DFT results

Task: estimate the B3LYP-D4/C-PCM with no outer waters result for aqueous [WF3(OH)2(H2O)]⁻ (octahedral, triplet) (remark: a species may have a lower form).
Answer: W–F bond length 2.013 angstrom, W–OH bond length 1.974 angstrom and W–O(H2O) bond length 2.202 angstrom